Calculations on Li2Mg4Ni2Ag (Cm) with DFT-r2SCAN yield a density of electronic states g(E) within roughly 0.4 eV on either side of the Fermi level of 0.432 states/eV per atom and an excess enthalpy over a mechanical mixture of P-3m1 Mg6Ni2Ag and P-3m1 Li6Ni2Ag of -22.13 meV per atom.